First-principles data

## SiMe3(NHSiMe3) adsorbed on bare bixbyite In2O3(111), coverage 0.56 per nm², intact
rev-vdW-DF2//r2SCAN+rVV10 results
remark: not checked against measurements; at best metastable, as a reacted form is lower in r2SCAN+rVV10
adsorption energy E_ads (negative = exothermic): -1.02 eV

## SiH4 adsorbed on Si-terminated MnP-type RhSi(011) (axes b < a < c) precovered with 4.4 CH2CHCH2 per nm², 1.58 nm² cell
RPBE//rev-vdW-DF2 results
remark: the same calculation in rev-vdW-DF2 missed its lab check on clean surfaces
E_ads (negative if bound): 0.08 eV

## InMe3 adsorbed on hydroxylated MgO(111), with 13.1 bridging OH per nm², coverage 1.09 per nm², intact
ωB97M-V//r2SCAN+rVV10 results
remark: not checked against measurements
adsorption energy E_ads (negative = exothermic): -1.16 eV

## C₂H₄ precursor or reactant on an unpassivated monoclinic HfO₂(001) surface, coverage 0.95 per nm², intact
RPBE-D3//r2SCAN+rVV10 results
remark: the surface is metastable, as it has a lower form; a bond of the surface opens
adsorption energy E_ads (negative = exothermic): -0.76 eV

## Co(CO)4 adsorbed on Co/Si-terminated CoSi(100) precovered with 5.1 CH3 per nm², 1.17 nm² cell
RPBE//rev-vdW-DF2 results
remark: the same calculation in rev-vdW-DF2 missed its lab check on clean surfaces; a pose with a barely broken bond is lower; an adsorbed state may be short-lived; it may split as it lands
E_ads (negative if bound): -0.43 eV

## Al(CH3)2Cl adsorbed on Al-terminated γ-TiAl(110) precovered with 17.5 Al per nm², 1.37 nm² cell
optB88-vdW//rev-vdW-DF2 results
remark: the same calculation in rev-vdW-DF2 missed its lab check on clean surfaces; an adsorbed state may be short-lived
E_ads (negative if bound): -1.19 eV
change in adsorbate binding energy from the clean surface (positive = weakened, negative = strengthened): 0.09 eV

## SiI2 adsorbed on Si-terminated HfSi(210) (axes b < c < a)
rev-vdW-DF2 results
remark: this method missed its lab check
E_ads (negative if bound): -3.20 eV
formation energy E_f with respect to gaseous HI, SiH₄ and H₂: -3.29 eV

## I adatom on Ru(0001) precovered with 9.8 O atoms per nm², 1.02 nm² cell
optB88-vdW//rev-vdW-DF2 results
remark: the same calculation in rev-vdW-DF2 missed its lab check on clean surfaces
E_ads (negative if bound): -2.86 eV
change in adsorbate binding energy from the clean surface (positive = weakened, negative = strengthened): 0.75 eV

## Si2H6 adsorbed on Si0.5Ge0.5(100), with OH on each dimer's Si and H on its Ge, on alternate sides of the row, coverage 0.82 per nm², intact
RPBE-D3//r2SCAN+rVV10 results
remark: not checked against measurements; one random arrangement of the alloy; at best metastable, as a reacted form is lower in r2SCAN+rVV10
adsorption energy E_ads (negative = exothermic): -0.37 eV

## Zn(C2H5)2 adsorbed on Ir(111) precovered with 6.8 Cl per nm², 1.03 nm² cell
r2SCAN+rVV10//rev-vdW-DF2 results
remark: the same calculation in rev-vdW-DF2 missed its lab check on clean surfaces; an adsorbed state may be short-lived; it may split as it lands
E_ads (negative if bound): -1.51 eV
change in adsorbate binding energy from the clean surface (positive = weakened, negative = strengthened): 1.01 eV

## Al(CH₃)₂F* on Al-terminated D0₂₃ (tI16) ZrAl₃(110)
rev-vdW-DF2 results
remark: this method missed its lab check; some starts fell apart, so it may be short-lived
E_ads (negative if bound): -1.53 eV
formation energy relative to Al(s), CH₄(g), HF(g) and H₂(g): -1.63 eV

## cyclo[CH2CH2CH2CH2CH2CH2CH2CH2] adsorbed on Rh(100)
r2SCAN+rVV10//rev-vdW-DF2 results
remark: the same calculation in rev-vdW-DF2 missed its lab check
E_ads (negative if bound): -1.16 eV
ΔEf [CH₄(g)/H₂(g) reference]: 5.03 eV